C$_{16}$H$_{16}$N$_{4}$O$_{3}$ in P$\bar{1}$ was studied in r2SCAN+rVV10 shifted to the HSE06 gap, where its refractive index at long wavelengths equals 1.93, its electronic permittivity equals 3.72, its refractive index at 589 nm equals 2.20, its birefringence at long wavelengths equals 0.839, its birefringence at 589 nm equals 1.377 and its onset of direct absorption at 1 per μm equals 2.67 eV. Within r2SCAN+rVV10 shifted to the HSE06 gap, ScPuBr5 in P21/m is found to have a refractive index at long wavelengths of 3.53, an electronic permittivity of 12.5, a refractive index at 589 nm of 1.85, a birefringence at long wavelengths of 2.308, a birefringence at 589 nm of 0.616 and an onset of direct absorption at 1 per μm of 0.41 eV. C$_{21}$H$_{12}$ClN$_{3}$O in P$\bar{1}$ was studied in r2SCAN+rVV10 shifted to the HSE06 gap, where its refractive index at long wavelengths equals 1.87, its electronic permittivity equals 3.51, its refractive index at 589 nm equals 1.97, its birefringence at long wavelengths equals 0.399, its birefringence at 589 nm equals 0.501 and its Abbe number equals 9.7. Within r2SCAN+rVV10 shifted to the HSE06 gap, C$_{8}$H$_{12}$CdN$_{6}$O$_{4}$S$_{2}$ in P2$_{1}$/c is found to have a refractive index at long wavelengths of 1.79, an electronic permittivity of 3.19, a refractive index at 589 nm of 1.84, a birefringence at long wavelengths of 0.287, a birefringence at 589 nm of 0.337 and a Abbe number of 19. Ba$_{6}$Er$_{2}$Ga$_{4}$O$_{15}$ in P2/c was studied in r2SCAN shifted to the HSE06 gap, where its refractive index at long wavelengths equals 1.87, its electronic permittivity equals 3.49, its refractive index at 589 nm equals 1.90, its birefringence at long wavelengths equals 0.026, its birefringence at 589 nm equals 0.027 and its Abbe number equals 43. Within r2SCAN+rVV10 shifted to the HSE06 gap, C$_{17}$H$_{15}$N$_{3}$OS in P$\bar{1}$ is found to have a refractive index at long wavelengths of 1.94, an electronic permittivity of 3.75, a refractive index at 589 nm of 2.07, a birefringence at long wavelengths of 0.669, a birefringence at 589 nm of 0.890 and an onset of direct absorption at 1 per μm of 2.80 eV. Within r2SCAN+rVV10 shifted to the HSE06 gap, K$_{3}$RbCs$_{2}$Br$_{6}$ in No. 12 is found to have a refractive index at long wavelengths of 1.62, an electronic permittivity of 2.62, a refractive index at 589 nm of 1.64, a birefringence at long wavelengths of 0.003, a birefringence at 589 nm of 0.004 and a Abbe number of 38. SnP4O12 in C2/c was studied in r2SCAN shifted to the HSE06 gap, where its refractive index at long wavelengths equals 1.59, its electronic permittivity equals 2.54, its refractive index at 589 nm equals 1.60, its birefringence at long wavelengths equals 0.022, its birefringence at 589 nm equals 0.022 and its Abbe number equals 75.